With PBEsol+D3(BJ), we obtain for a neutral H interstitial defect (H_i) in Ge1 N2 Zn1 (P3m1) (36-atom cell, chemical potentials of the pure elements) (remark: doubtful: it includes the strain energy of another functional's geometry) a formation energy of 0.39 eV.

With DFT (PBE), we obtain for F1 Nb1 O7 Sb2 (Cmmm) (remark: doubtful: the cell and its end members may not have kept one structure) an energy of mixing from Sb3O7F and Nb3O7F in the Cmmm structure of 66.67 meV/atom.